mBEEF gives substitutional Cd on the Ag site (Cd<sub>Ag</sub>) in cubic AgAl<sub>7</sub> (No. 225) (substituted fraction x = 1/4) (remark: doubtful) a near-Fermi-level density of states (DOS, window half-width ≈ 0.4 eV) of 0.323 states/eV per atom.

r²SCAN gives La6As3TeSe2 (P-1) a near-Fermi-level density of states (DOS, window half-width ≈ 0.4 eV) of 0.409 states/eV per atom.

r²SCAN predicts that a neutral vacancy on the C sublattice (V<sub>C</sub>) (site 3 of 3) in rhombohedral Ti<sub>2</sub>Hf<sub>3</sub>C<sub>3</sub>N<sub>2</sub> (No. 160) (40 atoms/cell) has a near-Fermi-level density of states (DOS, window half-width ≈ 0.4 eV) of 0.271 states/eV per atom.

r²SCAN+SOC predicts that YAu4Zn3 (R-3m) has a near-Fermi-level density of states (DOS, window half-width ≈ 0.4 eV) of 0.354 states/eV per atom.

optPBE-vdW gives Sc substituting for Y in YPdZn (P31m) (1 in 9) a near-Fermi-level density of states (DOS, window half-width ≈ 0.4 eV) of 0.680 states/eV per atom.

PBEsol gives a neutral vacancy on the Mn sublattice (V<sub>Mn</sub>) (next to 3 Al, 6 Mn and 3 Ta) in trigonal Ta<sub>2</sub>CrMn<sub>8</sub>Al (No. 156) (36 atoms/cell) a near-Fermi-level density of states (DOS, window half-width ≈ 0.4 eV) of 1.252 states/eV per atom, a spin polarisation in the vicinity of the Fermi level of -0.46 %, a total spin magnetic moment of the cell of 1.084 Bohr magnetons and a maximum local spin moment of 0.633 Bohr magnetons.

rVV10 gives a neutral H interstitial defect (H<sub>i</sub>) in monoclinic ordered Hf<sub>0.75</sub>Zr<sub>0.25</sub>S<sub>1.75</sub>Te<sub>0.25</sub> (No. 6) (24 atoms/cell) a near-Fermi-level density of states (DOS, window half-width ≈ 0.4 eV) of 0.248 states/eV per atom.

TM gives substitutional O on the S site (O<sub>S</sub>) in rhombohedral tantalum(IV) sulfide (No. 166) (5.56% O doping) (remark: doubtful: a reported test of magnetic order or of stability may not show what is said of it) a near-Fermi-level density of states (DOS, window half-width ≈ 0.4 eV) of 0.372 states/eV per atom.

r²SCAN predicts that Ga substituting for Pt in PtPd2Ni9 (P4/mmm) (1 in 4) has a near-Fermi-level density of states (DOS, window half-width ≈ 0.4 eV) of 1.073 states/eV per atom, a spin polarisation in the vicinity of the Fermi level of -72.00 %, a total spin magnetic moment of the cell of 31.03 Bohr magnetons and a maximum local spin moment of 0.870 Bohr magnetons.

HSE06 gives a neutral vacancy on the Ge sublattice (V<sub>Ge</sub>) (site 2 of 2) in rhombohedral Ge<sub>2</sub>BiGaTe<sub>5</sub> (No. 160) (36 atoms/cell) a near-Fermi-level density of states (DOS, window half-width ≈ 0.4 eV) of 0.254 states/eV per atom.

HSE06 gives cubic NbNiCuAl (No. 216) a near-Fermi-level density of states (DOS, window half-width ≈ 0.4 eV) of 0.365 states/eV per atom.

AM05 gives orthorhombic Mg<sub>2</sub>RhIn<sub>3</sub> (No. 51) a near-Fermi-level density of states (DOS, window half-width ≈ 0.4 eV) of 0.347 states/eV per atom.

LAK gives substitutional Cl on the Te site (Cl<sub>Te</sub>) (site 2 of 2) in rhombohedral Y<sub>8</sub>As<sub>3</sub>Te<sub>4</sub>S (No. 166) (25% Cl doping) a near-Fermi-level density of states (DOS, window half-width ≈ 0.4 eV) of 0.371 states/eV per atom.

vdW-DF3-opt1 predicts that C substituting for N in Ti4SnSiN2 (P-6m2) (1 in 8) has a near-Fermi-level density of states (DOS, window half-width ≈ 0.4 eV) of 0.564 states/eV per atom.

BEEF-vdW predicts that CoNi2Au6Ga6 (R3) has a near-Fermi-level density of states (DOS, window half-width ≈ 0.4 eV) of 0.487 states/eV per atom.

PBEsol predicts that a neutral vacancy on the Pd sublattice (V<sub>Pd</sub>) (next to 3 Au, 4 Pd and 5 Pt) in monoclinic Pt<sub>3</sub>Pd<sub>4</sub>Au (No. 12) (32 atoms/cell) has a near-Fermi-level density of states (DOS, window half-width ≈ 0.4 eV) of 1.453 states/eV per atom.

HSEsol gives a neutral Te interstitial in Zr3TaSe7Te (Cm) (36-atom cell) a near-Fermi-level density of states (DOS, window half-width ≈ 0.4 eV) of 0.204 states/eV per atom.

r²SCAN gives orthorhombic CoPt<sub>3</sub>Cu<sub>2</sub> (No. 25) a near-Fermi-level density of states (DOS, window half-width ≈ 0.4 eV) of 0.790 states/eV per atom, a spin polarisation in the vicinity of the Fermi level of -28.96 % and a maximum local spin moment of 2.173 Bohr magnetons.

SOGGA gives tetragonal FeNi<sub>14</sub>Si (No. 123) a near-Fermi-level density of states (DOS, window half-width ≈ 0.4 eV) of 1.320 states/eV per atom, a spin polarisation in the vicinity of the Fermi level of -46.61 % and a maximum local spin moment of 2.755 Bohr magnetons.

rMS-RPBEl predicts that monoclinic Zr<sub>5</sub>TaCoGa<sub>2</sub> (No. 8) (closely spaced dopants) has a near-Fermi-level density of states (DOS, window half-width ≈ 0.4 eV) of 0.972 states/eV per atom.

PBEsol predicts that substitutional Pb on the Sb site (Pb<sub>Sb</sub>) in tetragonal Sr<sub>2</sub>PtNSb (No. 123) (substituted fraction x = 1/6) has a near-Fermi-level density of states (DOS, window half-width ≈ 0.4 eV) of 0.352 states/eV per atom.

HSE06 gives a neutral vacancy on the Zn sublattice (V<sub>Zn</sub>) in cubic ScCo<sub>4</sub>Zn (No. 216) (24 atoms/cell) a near-Fermi-level density of states (DOS, window half-width ≈ 0.4 eV) of 0.380 states/eV per atom, a spin polarisation in the vicinity of the Fermi level of -12.30 %, a total spin magnetic moment of the cell of 25.76 Bohr magnetons and a maximum local spin moment of 1.971 Bohr magnetons.

v2-sregTM predicts that MgRh6Si4 (P-6m2) has a near-Fermi-level density of states (DOS, window half-width ≈ 0.4 eV) of 0.385 states/eV per atom.

revTPSS gives a neutral vacancy on the C sublattice (V<sub>C</sub>) (next to 6 Mo) in trigonal NbMo<sub>3</sub>Al<sub>2</sub>C<sub>2</sub> (No. 156) (32 atoms/cell) a near-Fermi-level density of states (DOS, window half-width ≈ 0.4 eV) of 0.460 states/eV per atom.